pair of neutral Fe and Hf atoms in vacuum, lowest electronic state obtained, classical binary collision, repulsive part of the potential only, energy in the centre-of-mass frame by scalar-relativistic CCSD(T) (remark: not checked against measurements; less sure, as one determinant describes the pair poorly) → momentum-transfer cross section (at 100 eV) 3.77 Å², momentum-transfer cross section (at 300 eV) 2.53 Å²
Cu (111), bare, HfCl4 adsorbed on a full inhibitor layer of hexafluoroacetylacetone (enol) (bound by Hhfac → C5HO2F6* + ½ H2; 2.7 per nm²), 1.48 nm² surface unit cell by r2SCAN+rVV10 (remark: not checked against measurements) → molecular adsorption energy (negative if bound) -0.45 eV
a-HfO2 with an OH site density of 6.7 sites/nm², reaction Hf(NMe2)4 → HfC8H24N4(H)* (in which the surface's O-H bond parts, with what it took from the surface in brackets; Hf(NMe2)4 = tetrakis(dimethylamido)hafnium) at a full inhibitor layer of pyrrole (bound by pyrrole + OH* → C4H4N* + H2O; 3.3 per nm²), 1.19 nm² surface unit cell by HSE06-D3(BJ)//r2SCAN+rVV10 (remark: not checked against measurements; from a constrained structure, not a true saddle; one patch of a glass that a learned potential made; the top may be a constrained point on the way into the layer) → transition-state energy (relative to the separated reactants) -0.74 eV, shift of the transition-state energy by the inhibitor (inhibited less uninhibited surface, each at its best site) 1.73 eV
amorphous InGaZnO4 of low density (4.75 g/cm³), Zn atom (bonded to 4 O; 3.70 Å from the defect) at an O vacancy (charge +2; the missing O was bonded to 1 In, 1 Ga and 1 Zn; nearest metals Ga at 2.1 Å, In at 2.5 Å, Zn at 2.5 Å, In at 3.3 Å and Ga at 3.4 Å) by r2SCAN (remark: such values missed their lab check; a learned potential made the glass) → quadrupole coupling C_Q of ⁶⁷Zn -17.2 MHz, field-gradient asymmetry η 0.72